Q: What does a collision-limit estimate on ωB97M(2)//PBE0-D3(BJ) give for the gas-phase reaction ZnCl2(NH2Me) → ZnCl2 + MeNH2 (remark: not checked against measurements)?
A: The log10 k$_{∞}$ (s⁻¹), upper bound, 200 °C is 5.7, the log10 k$_{∞}$ (s⁻¹), upper bound, 300 °C is 7.5 and the log10 k$_{∞}$ (s⁻¹), upper bound, 400 °C is 8.9.